YScN2 [No. 129], (2,2) superlattice | r²SCAN | B0: 182 GPa
ordered Ta0.5Nb0.5Ir3 [No. 164], (2,2) superlattice | mBEEF | volume per atom: 14.3 Å3/atom
MgZn3Hg2Te2Se4 [No. 8] | HSE | volume per atom: 27.6 Å3/atom
CuCd5 [P4/mmm] | GGA-PBEsol | average DOS within approximately ±0.4 eV of the Fermi level: 0.349 states/eV per atom
Y8ON [No. 5], (1,1) superlattice | r²SCAN | average bond length from O to its 4 closest atoms: 2.193 Å | average bond length from N to its 4 closest atoms: 2.192 Å
SrNiRuSiGe [Imm2], 1 + 1 superlattice | TM (remark: doubtful: it includes the strain energy of another functional's geometry) | formation energy per atom: -0.57 eV/atom
AgCdInS3 [Cm] | r²SCAN | effective mass of electrons: 0.13 mₑ
ordered Sn0.5Ge0.5Te, freestanding sheet, bilayer, parallel stacking, Sn over Te | rSCAN (remark: doubtful: the gap is so narrow that the bands may be crossed or inverted) | calculated direct band gap: 0.823 eV
SrAsH [No. 160] | r²SCAN | formation energy per atom: -0.88 eV/atom
Ti2Mo2GeSi [No. 99] | SevenNet-l3i5 (machine-learned potential) | volume per atom: 15.1 Å3/atom
InSe [No. 58] | r²SCAN | formation energy per atom: -0.64 eV/atom [experimental value: InSe (rhombohedral, R3m): formation enthalpy -0.6115 eV/atom (298 K)]
FeIr3 [No. 221] | SevenNet-0 (machine-learned potential) (remark: not the ground state) | formation energy per atom: -0.04 eV/atom
Ru2P2SeS [No. 7], (2,2) superlattice | r²SCAN | effective mass of electrons: 1.19 mₑ
Co2Al2Ge [No. 164] | GGA-PBEsol | average DOS within approximately ±0.4 eV of the Fermi level: 0.615 states/eV per atom
Nb2Ni3 [No. 129] | DFT-LDA | average DOS within approximately ±0.4 eV of the Fermi level: 0.687 states/eV per atom
YLu [No. 187], (3,3) superlattice | r²SCAN+SOC | formation energy per atom: 0.01 eV/atom